Computed values

With r2SCAN, we obtain for tetragonal CaY5Al2 [I4/mmm] a crystal density of 4.00 g/cm³, an atomisation energy per atom of 3.88 eV/atom and a N(E_F) of 0.752 per eV per atom. Calculations on tetragonal TaIr2Ga2 [I4/mmm] with r2SCAN yield a formation energy from the elements of -0.40 eV/atom. Calculations on rhombohedral Co3SeS4 [R3m] with r2SCAN yield a formation energy from the elements of -0.39 eV/atom. Calculations on trigonal Ca5V3O13 [P-3] with r2SCAN+U yield a bulk modulus B_0 of 61 GPa. With r2SCAN+rVV10, we obtain for orthorhombic In3PS3 [Pmn21] a formation energy from the elements of -0.59 eV/atom. Calculations on anduoite (ruthenium diarsenide) with HSE06 yield a calculated minimum direct band gap of 1.55 eV. Calculations on monoclinic Nb20Co3Pt6Al [P2/m] with r2SCAN yield a formation energy from the elements of -0.40 eV/atom. Calculations on a (001)-oriented orthorhombic RhSiP surface [Pmn21] with r2SCAN yield a specific surface energy of 1.51 J/m^2. With r2SCAN, we obtain for a (101)-oriented tetragonal CsPd2P4 surface [I4/mmm] a specific surface energy of 0.34 J/m^2. With r2SCAN, we obtain for wurtzite-kesterite Ag2ZnSiS4 a mean atomic volume of 20.9 Å³/atom. With r2SCAN, we obtain for hexagonal Y3Sc2Pt3 [P63/mcm] a modulus of rigidity of 25 GPa and an elastic modulus of 68 GPa. Calculations on FrRaSiPN4 [Cmc21] with r2SCAN+D4 yield a net magnetization of 0.00 μ_B/atom. Calculations on cubic Cs2TlAlF6 [Fm-3m] with r2SCAN+rVV10 yield a formation energy from the elements of -3.25 eV/atom. Calculations on monoclinic PdRuTe4 [P21/c] with r2SCAN+rVV10 yield a crystal density of 8.55 g/cm³, a formation energy with respect to competing phases of 50 meV atom⁻¹, an atomisation energy per atom of 3.86 eV/atom and a N(E_F) of 0.71 per eV per atom. Calculations on tetragonal KGd3O4Br2 [P4/mmm] with r2SCAN+rVV10 yield a crystal density of 6.10 g/cm³, a formation energy with respect to competing phases of 87 meV atom⁻¹ and an atomisation energy per atom of 5.97 eV/atom. With r2SCAN+U, we obtain for Hg4Ti6Ta4O25 [C2] a calculated E_gap of 2.30 eV.